Calculated properties

With PBEsol, we obtain for a neutral In-on-Sc antisite (site 2 of 2) in tetragonal ordered YSc2.5In0.5N4 (P4/mmm) (32-atom host supercell, chemical potentials taken from the elemental phases) a defect formation energy of 4.59 eV.
With r2SCAN+D3(BJ), we obtain for rhombohedral Cu2SnCl6 (R3) an electron effective mass of 0.51 m0.
With PBEsol, we obtain for rhombohedral Rh3Sn4 (R-3m) a single-crystal elastic constant C33 of 191.4 GPa, a single-crystal elastic constant C44 of 78.56 GPa, a VRH Poisson's ratio of 0.352, an isotropic aggregate VP of 4.487 km/s, a transverse acoustic velocity vT in polycrystalline form of 2.143 km/s and a Debye temperature from elastic constants of 265.3 K.
With HSE12+SOC, we obtain for trigonal Ba2MgF6 (P-3m1) a computed bandgap of 10.13 eV.
Calculations on a (110)-oriented surface of rock-salt InAs (Fm-3m) (t_film = 12.0 Å) with HSE06 (remark: doubtful: it includes the strain energy of another functional's geometry) yield a surface energy per unit area of 0.55 J m-2. In the lab, InAs (F-43m) shows a surface energy of 0.43 J/m² (single crystal, (110) face, indentation).
With PBEsol0, we obtain for monoclinic ordered Cd0.2Zn0.8S0.8Te0.2 (C2) a computed bandgap of 1.92 eV.
Calculations on a (11-20) film of TiAgIn (about 9 Å thick, with Au for the outermost Ag) with HSE12s yield an electron work function of 4.62 eV.
Calculations on the (010) surface of Mg2Zn2S3Te (Cm) (10.0 Å film) with HSE06 yield an ionization potential (IP) of 6.38 eV.
With PBEsol, we obtain for a neutral vacant Ga site (5-fold site) in orthorhombic CaAuZnGa2 (Imm2) (25-atom host supercell, chemical potentials taken from the elemental phases) a defect formation energy of 1.31 eV.
With PBEsol, we obtain for the (10-10) surface of Hf3Ti2In3 (P63/mcm) (14.2 Å film) an electron work function of 4.59 eV.
With HSE06, we obtain for Cd on the In site (next to 1 P and 3 Sb) in rhombohedral ordered In0.4Al0.6P0.6Sb0.4 (R3m) (1 in every 8 substituted) (remark: doubtful) a cell spin magnetic moment of 0.000 μ_B and a largest local magnetic moment (spin contribution) of 0.000 μ_B.
Calculations on orthorhombic ScHfAg (Pnma) with LDA (remark: doubtful: it includes the strain energy of another functional's geometry) yield a ΔEf of -0.12 eV per atom.
With HSE06, we obtain for a (010)-oriented surface of monoclinic BaAuSbSe3 (P21/m) (t_film = 6.1 Å) (remark: doubtful: it includes the strain energy of another functional's geometry) a surface energy per unit area of 0.32 J m-2.
Calculations on Ge on the Bi site in a sheet of SrBiSe2F (1 in every 4 substituted) with r2SCAN (remark: doubtful: the cells may differ in a second way, such as a distortion that only some of them made, so their differences needn't come from the stated change) yield a cell parameter a of 4.140 angstrom, a height difference Δz between the highest and lowest atoms of 11.68 angstrom and an areal strain based on area per atom of 0.358 %.
Calculations on a neutral vacant In site (site 7 of 7) in monoclinic In7P2Sb5 (Cm) (42-atom host supercell, chemical potentials taken from the elemental phases) with WC (remark: doubtful: it includes the strain energy of another functional's geometry) yield a defect formation energy of 2.40 eV.
With rev-vdW-DF2, we obtain for tetragonal ordered Si0.25Ge0.75S2 (I-42m) a ΔEf of -0.48 eV per atom.